Simulation summary

- Mg4STe3 [Cm], +2% biaxial strain in the (001) plane, other dimensions held: PET-OMAD-S (machine-learned potential) strain energy 6.347 meV atom⁻¹, mean biaxial stress (tension positive) 1.609 GPa